Simulation summary

* Zr substituting for Ni at the Σ5 (210)[001] symmetric tilt grain boundary in CsCl-type NiAl, one Zr atom per 0.37 nm² of GB area, tension normal to the GB at 0 K, lateral lattice parameters fixed, 88-site bicrystal, minimum width 5.7 Å, GB spacing 14 Å, strain relative to the length of the clean bicrystal: r2SCAN distance between the Al-Ni neighbours that the load stretches most (at 0% strain) 2.56 Å, radius of the largest void, to the nearest nucleus (at 0% strain) 2.0 Å
* elementary step CNH2* → CNH* + H* on the Al/Cu-terminated θ-CuAl2(101) surface: r2SCAN+rVV10//rev-vdW-DF2 (remark: not checked against measurements) reaction energy (each species adsorbed separately) -0.17 eV
* non-crystalline Ga-Zn oxide of metal composition Ga:Zn = 2:1, O atom (neighbours Ga at 1.86 Å (which has 4 O), Ga at 1.92 Å (5 O), Zn at 1.97 Å (5 O), Zn at 2.16 Å (3 O); 3.04 Å from the defect) at an O vacancy with one H 2.0 Å away (charge -1; as H on metal; the missing O was bonded to 2 Ga and 2 Zn; the metals nearest to the vacant site are Ga at 1.5 Å, Zn at 1.6 Å, Ga at 2.0 Å, Zn at 2.7 Å and Zn at 2.8 Å): LAK on r2SCAN geometries (remark: such values missed their lab check; a learned potential made the glass; metals trap two of the electrons; the sign means little, as η is near 1) quadrupole coupling C_Q of ¹⁷O 2.19 MHz, field-gradient asymmetry η 0.94
* amorphous InGaZnO_x (In/Ga/Zn molar ratio 1/4/1), O atom (neighbours Ga at 1.83 Å (which has 5 O), Zn at 1.83 Å (4 O), Ga at 1.92 Å (3 O); 2.42 Å from the defect) at an O vacancy holding one H (charge -1; as H on metal; the missing O was bonded to 2 Ga and 1 Zn; nearest metals Ga at 1.5 Å, Ga at 1.5 Å, Zn at 2.1 Å, Zn at 3.5 Å and Zn at 3.6 Å): LAK ΔSCF on r2SCAN geometries (remark: not checked against measurements; a learned potential made the glass; metals trap two of the electrons, and in HSE06 such forms are almost never as stable as charge +1; without the cell's charged background, about 0.2 eV higher per unit of positive charge) core-level O 1s binding-energy shift (relative to its element's mean in the defect-free film) -0.55 eV
* OH-functionalized 4H-SiC(0001) with one group per top-layer Si atom, band of the Si-O stretch of OH bonded to Si (the lower in wavenumber of 2 such; 11 modes per cell), 1.0 nm² surface cell: r2SCAN+rVV10 (remark: an idealized termination) harmonic wavenumber (intensity-weighted mean) 854 cm-1, harmonic wavenumber with D in place of H 852 cm-1
* reaction CH3OH* + F* → CH3O* + HF* on Mo(321) precovered with 10.8 F per nm², supercell area of 1.11 nm²: RPBE//rev-vdW-DF2 (remark: it binds differently on the clean surface) energy of the transition state less that on the clean surface, both relative to the gas 1.62 eV
* quartz (SiO2) in P3_221, No. 154, Zr–Zr defect pair (Zr_Si–Zr_Si), charge +1, spin 1/2, about C1 symmetry, nucleus: Zr with 6 O at 1.90 to 2.83 Å, part of the defect, 2.17 Å from the atom with the most spin: r2SCAN on HSE06 geometries (remark: the isotropic part lacks core polarization; in a test radical the isotropic part was over 25% off the all-electron value) axial ⁹¹Zr hyperfine coupling b (A∥ = a + 2b) -0.23 MHz
* vacant O site near the boundary between non-crystalline ZrO2 and non-crystalline Al2O3, 0.6 Å into the amorphous ZrO2 from interface 1, total charge +2, reaction: H in the O vacancy + H on a nearby anion → the vacancy + H2: r2SCAN (remark: one path at one site in one model; the start is hardly a minimum; the reactants have a lower arrangement; the products have a lower arrangement; not checked against measurements) reaction energy (final less initial state) -1.17 eV
* uncovered (110) face of copper, C atom (in CO; bonded to O, and to Cu of the surface) of the adsorbed product of the step CoCp(CO)2 → Co(C5H5)(CO)* + CO*, adsorption density 0.93 nm⁻²: r2SCAN ΔSCF on r2SCAN+rVV10 geometries (remark: its lab check passed, but had no case like this; the product may have lower forms) core-level C 1s binding energy (from the Fermi level, calibrated to one measured line) 286.14 eV
* 2-atom Pt cluster on the clean buckled-dimer Si(100)-p(2×2) surface, lowest energy found, reactions with the surface allowed: rev-vdW-DF2 (remark: the same calculation in r2SCAN+rVV10 missed its lab check; an atom lies within the surface; it reacts with the surface, and a lower structure may well be missing; the program warned about an electronic state) binding energy per atom against free atoms (positive if bound) 6.20 eV
* interstitial O near the interface of SiO2 on Si0.75Ge0.25(001) strained to Si, 1.2 Å into the Si0.75Ge0.25 from interface 2, bonded to 2 Si at charge 0: HISS (remark: one site in one model; shallow levels aren't counted) stable charge across the gap of Si0.75Ge0.25 0.00 e
* a single Nb adatom at an A step (with a square microfacet) of Pd(111): transition-state theory on PBEsol (remark: the same calculation in r2SCAN+rVV10 missed its lab check on barriers; the adatom is metastable, as it's lower once it enters or rearranges the surface) rate per path of hopping along the step's foot (25 °C) 0.094 s⁻¹, rate per path of hopping along the step's foot (100 °C) 52 s⁻¹, rate per path of hopping along the step's foot (250 °C) 69000 s⁻¹, rate per path of hopping along the step's foot (400 °C) 3.8e+06 s⁻¹
* the reaction Co(acac)3* → Co(acac)2* + acac* on Co(0001), acac: acetylacetonate: rev-vdW-DF2 (remark: this method puts whole depositions too far uphill) reaction energy (each species adsorbed separately) -0.54 eV
* GaN(0001) with H background coverage around the reaction site, reaction GeH4(g) + NH2* → NH(GeH3)* + H2(g) (exchange with a surface group; the two bonds swap partners) at a surface Ga atom, 0.75 ML H coverage, H on an adjacent Ga, 1.05 nm² surface cell: transition-state theory on ωB97M-V//r2SCAN+rVV10 (remark: not checked against measurements; the surface rearranged as it relaxed) log10 of the rate of crossing the barrier in s⁻¹ (from the gas at 1 Torr, per free site, 700 °C) 1.7, log10 of the rate of crossing the barrier in s⁻¹ (from the gas at 1 Torr, per free site, 900 °C) 1.9, log10 of the rate of crossing the barrier in s⁻¹ (from the gas at 1 Torr, per free site, 1100 °C) 2.1, log10 of the rate constant of crossing the barrier in s⁻¹ (from an intermediate, 700 °C) 5.0, log10 of the rate constant of crossing the barrier in s⁻¹ (from an intermediate, 900 °C) 6.3, log10 of the rate constant of crossing the barrier in s⁻¹ (from an intermediate, 1100 °C) 7.3
* amorphous InGaZnO_x (In/Ga/Zn molar ratio 10/1/1), In atom (bonded to 5 O; 3.51 Å from the defect) at an O vacancy with one H 2.7 Å away (charge -1; as H on metal; the missing O was bonded to 3 In; the metals nearest to the vacant site are Ga at 1.6 Å, In at 2.1 Å, In at 2.1 Å, In at 2.2 Å and In at 3.9 Å): HSE06 on r2SCAN geometries (remark: such values missed their lab check, which had only other elements; a learned potential made the glass; it may ionize in a larger cell; metals trap two of the electrons, and in HSE06 such forms are almost never as stable as charge +1) quadrupole coupling C_Q of ¹¹⁵In 196 MHz
* Os in P6_3/mmc, No. 194, lanthanum on an osmium site at an I2-type (0001) stacking fault: r2SCAN Bader charge of La (on the site nearest the fault plane) 1.12 e, distance from La to its nearest atom (on the site nearest the fault plane) 2.835 Å, Bader charge of La (far from the fault) 1.02 e, distance from La to its nearest atom (far from the fault) 2.782 Å, relaxation volume (far from the fault) 11.8 Å³
* non-crystalline Ga-Zn oxide of metal composition Ga:Zn = 1:1, O atom (bonded to 2 Ga and 1 Zn; 3.14 Å from the defect) at an O vacancy (charge 0; the missing O was bonded to 2 Ga and 1 Zn; nearest metals Ga at 1.4 Å, Zn at 1.9 Å, Ga at 2.0 Å, Ga at 3.3 Å and Ga at 3.4 Å): HSE06 on r2SCAN geometries (remark: such values missed their lab check; a learned potential made the glass) quadrupole coupling C_Q of ¹⁷O 5.12 MHz
* aqueous oxidation of the Si-Si bond of SiH3-SiH3 (a cluster model of silicon) by H2O2 with HCl, 3 extra waters included explicitly, relative to the preassociated etchant at 1 M, multistep oxidation path: B3LYP-D4/C-PCM (remark: this method missed its lab check; the vibrations don't confirm a saddle) Gibbs energy rise at 25 °C (between the two points that set ωB97M-V's barrier) 138.2 kJ/mol
* ZrO2:Ga (6.25 cat%) in the monoclinic P21/c phase with compensating V_O on 1.56% of sites, epitaxially strained to the (001) plane of the polar phase at +2% biaxial strain, in its own lowest-energy orientation, single Zr30Ga2O63 SQS: LDA (remark: not checked against measurements) energy relative to the polar Pca21 film -61.9 meV per formula unit
* monoclinic HfO2(001) on amorphous SiO2, Hf atom (bonded to 6 O at 2.05 to 2.25 Å; 2.2 Å from the defect's centre; 4.1 Å into the monoclinic HfO2 from the interface) at an O vacancy (charge +1; spin moment 1 μB; 5.9 Å into the monoclinic HfO2 from the interface) in a stack: PBEsol ΔSCF on HSE06 geometries (remark: atoms' shifts narrowly missed their lab check; one small model of the interface; the frozen core made Hf's shifts 21% too large in test molecules) initial-state part of the Hf 4f shift (relative to the same atom without the defect) 0.15 eV
* molybdenite (MoS2) in P6_3/mmc, No. 194, H interstitial (H_i), net magnetization 0 μB (q = +1), 1 μB (q = 0): DD-r2SCAN (remark: such values missed their lab check) relaxation energy (charge +1, from the geometry of charge 0) 0.65 eV
* amorphous InGaZnO_x (In/Ga/Zn molar ratio 3/2/1), O atom (neighbours Zn at 2.04 Å (which has 4 O), Zn at 2.05 Å (3 O), In at 2.06 Å (6 O), In at 2.13 Å (6 O); 3.56 Å from the defect) at an O vacancy holding one H (charge -1; as H on metal; the missing O was bonded to 1 In, 1 Ga and 1 Zn; nearest metals In at 1.9 Å, Ga at 2.0 Å, Zn at 2.4 Å, In at 2.5 Å and Ga at 3.0 Å): LAK ΔSCF on r2SCAN geometries (remark: not checked against measurements; a learned potential made the glass; it may ionize in a larger cell; metals trap two of the electrons, and in HSE06 such forms are almost never as stable as charge +1; includes a lasting rearrangement of the glass; without the cell's charged background, about 0.2 eV higher per unit of positive charge) core-level O 1s binding-energy shift (relative to its element's mean in the defect-free film) -0.18 eV
* SiMe3(NMe2) adsorbed on bare diamond(100), with symmetric dimers (2×1), coverage 0.99 per nm², reacted: split into SiC4H12N (on C) and CH3 (on C), 1 Si-C bond opened: HSE06-D3//r2SCAN+rVV10 (remark: the same calculation in r2SCAN+rVV10 missed its lab check; other products may be lower) reactive adsorption energy from the gas (negative if exothermic) -3.63 eV
* reaction Ru(C6H6)(chd)(g) + 31/3 O3(g) → Ru(s) + 12 CO2(g) + 7 H2O(g), chd: 1,3-cyclohexadiene: r2SCAN+rVV10//rev-vdW-DF2 (remark: this method missed its lab check, putting depositions too far uphill) electronic reaction energy -83.18 eV, reaction free energy with each gas at 1 bar (200 °C) -87.90 eV, reaction free energy with each gas at 1 bar (300 °C) -88.98 eV, reaction free energy with each gas at 1 bar (400 °C) -90.05 eV